Q: What does GGA-PBE give for Co₂Mg (P6₃/mmc) (opposite spins on successive (112̄0) layers) (remark: doubtful: it includes the strain energy of another functional's geometry)?
A: The ΔE vs. the FM-initialized calculation is 62.02 meV per Co atom.

Q: What does PBE+U give for CoLiF₄ (P2₁/c) (NM calculation) (remark: doubtful: it includes the strain energy of another functional's geometry)?
A: The ΔE vs. the FM-initialized calculation is 560.4 meV per Co atom.

Q: What does PBEsol+U give for CoCaSi₂O₆ pyroxene (NM calculation) (remark: doubtful: it includes the strain energy of another functional's geometry)?
A: The ΔE vs. the FM-initialized calculation is 1060 meV per Co atom.

Task: estimate the GGA-PBEsol result for LaCoO3 (Imma) (no spin).
Answer: ΔE vs. the FM-initialized calculation -12.51 meV per Co atom

Q: What does GGA-PBE give for CoBa₂S₂Br₂ (I4/mmm) (NM calculation)?
A: The ΔE vs. the FM-initialized calculation is 321.9 meV per Co atom.

Task: estimate the SCAN result for WCo2Al (Fm-3m) (spins alternating (001) planes) (remark: doubtful: it includes the strain energy of another functional's geometry).
Answer: ΔE vs. the FM-initialized calculation 158.9 meV per Co atom

Task: estimate the GGA-PBEsol result for beta-Co (opposite spins on successive (111) layers) (remark: doubtful).
Answer: ΔE vs. the FM-initialized calculation 175.1 meV per Co atom

Task: estimate the WC result for PtCo (P6₃/mmc) (opposite spins on successive (0001) layers) (remark: doubtful: it includes the strain energy of another functional's geometry).
Answer: ΔE vs. the FM-initialized calculation 112.4 meV per Co atom

Q: What does DFT-LDA give for CoBr₂ (P3̄m1) (NM calculation)?
A: The ΔE vs. the FM-initialized calculation is -23.35 meV per Co atom.

Task: estimate the r2SCAN meta-GGA result for ZnCo₂O₃ (C2/m) (NM calculation) (remark: doubtful: it includes the strain energy of another functional's geometry).
Answer: ΔE vs. the FM-initialized calculation 907.6 meV per Co atom

Task: estimate the DFT-LDA result for ThCr2Si2-type Co₂BaAs₂ (opposite spins on successive (110) layers) (remark: doubtful: it includes the strain energy of another functional's geometry).
Answer: ΔE vs. the FM-initialized calculation -1.76 meV per Co atom

Task: estimate the GGA-PBEsol result for Co₂Li (P6₃/mmc) (NM calculation).
Answer: ΔE vs. the FM-initialized calculation 118.6 meV per Co atom

Task: estimate the GGA-PBE result for Cs3CoBr5 (I4/mcm) (no spin).
Answer: ΔE vs. the FM-initialized calculation 1737 meV per Co atom

Q: What does revPBE give for CoY₂SrO₅ (Immm) (NM calculation) (remark: doubtful: it includes the strain energy of another functional's geometry)?
A: The ΔE vs. the FM-initialized calculation is 657.2 meV per Co atom.

Task: estimate the r2SCAN meta-GGA result for Co₃GeSnS₂ (R3̄m) (NM calculation) (remark: doubtful: it includes the strain energy of another functional's geometry).
Answer: ΔE vs. the FM-initialized calculation 39.92 meV per Co atom

Q: What does GGA-PBE give for Pd3Co3GeSi2 (P-6) (no spin)?
A: The ΔE vs. the FM-initialized calculation is 22.20 meV per Co atom.

Q: What does DFT-LDA give for AgCo (P3m1) (NM calculation) (remark: doubtful: it includes the strain energy of another functional's geometry)?
A: The ΔE vs. the FM-initialized calculation is 225.3 meV per Co atom.

Q: What does GGA-PBEsol give for CoAl2 (P-3m1) (no spin) (remark: doubtful: it includes the strain energy of another functional's geometry)?
A: The ΔE vs. the FM-initialized calculation is 6.66 meV per Co atom.

Q: What does DFT-LDA give for GeCo (Pm3̄m) (opposite spins on successive (001) layers) (remark: doubtful: it includes the strain energy of another functional's geometry)?
A: The ΔE vs. the FM-initialized calculation is 24.87 meV per Co atom.

Task: estimate the r2SCAN meta-GGA result for ordered AgCoAl₀.₅Ga₀.₅O₃ (Pmm2) (NM calculation) (remark: doubtful: it includes the strain energy of another functional's geometry).
Answer: ΔE vs. the FM-initialized calculation 1169 meV per Co atom

Task: estimate the r2SCAN meta-GGA result for Al₃Ag₂Co (P3m1) (NM calculation) (remark: doubtful: it includes the strain energy of another functional's geometry).
Answer: ΔE vs. the FM-initialized calculation -2.39 meV per Co atom

Q: What does GGA-PBEsol give for AgCo₃ (I4/mmm) (NM calculation) (remark: doubtful: it includes the strain energy of another functional's geometry)?
A: The ΔE vs. the FM-initialized calculation is 261.7 meV per Co atom.

Task: estimate the optB86b-vdW result for SnZrCo₂H₆ (Amm2) (NM calculation) (remark: doubtful: it includes the strain energy of another functional's geometry).
Answer: ΔE vs. the FM-initialized calculation -0.19 meV per Co atom

Q: What does PW91 give for Co₂Pd₄Si₃ (Amm2) (opposite spins on successive (010) layers) (remark: doubtful: it includes the strain energy of another functional's geometry)?
A: The ΔE vs. the FM-initialized calculation is 11.79 meV per Co atom.

Task: estimate the DFT-LDA result for AlAg₂Co (P3m1) (NM calculation) (remark: doubtful: it includes the strain energy of another functional's geometry).
Answer: ΔE vs. the FM-initialized calculation -13.63 meV per Co atom

Task: estimate the GGA-PBE result for calcite-type CoCO₃ (NM calculation).
Answer: ΔE vs. the FM-initialized calculation 675.4 meV per Co atom

Task: estimate the DFT-LDA result for ordered Co₂Sb₀.₇₅As₀.₂₅ (P4mm) (NM calculation) (remark: doubtful: it includes the strain energy of another functional's geometry).
Answer: ΔE vs. the FM-initialized calculation 0.46 meV per Co atom

Task: estimate the GGA-PBE result for ZrCoH3 (Cmcm) (no spin) (remark: doubtful: it includes the strain energy of another functional's geometry).
Answer: ΔE vs. the FM-initialized calculation 8.25 meV per Co atom

Task: estimate the DFT-LDA result for Ag2CoSnO4 (C2/m) (spins alternating (010) planes) (remark: doubtful: it includes the strain energy of another functional's geometry).
Answer: ΔE vs. the FM-initialized calculation 0.73 meV per Co atom

Task: estimate the TPSS result for PdCo₃ (Imm2) (NM calculation) (remark: doubtful: it includes the strain energy of another functional's geometry).
Answer: ΔE vs. the FM-initialized calculation 380.3 meV per Co atom

Task: estimate the GGA-PBE result for Co₇Si₄ (P6̄m2) (NM calculation).
Answer: ΔE vs. the FM-initialized calculation 5.63 meV per Co atom

Q: What does LAK give for SnCo₂Au (P6̄m2) (NM calculation) (remark: doubtful: it includes the strain energy of another functional's geometry)?
A: The ΔE vs. the FM-initialized calculation is 598.5 meV per Co atom.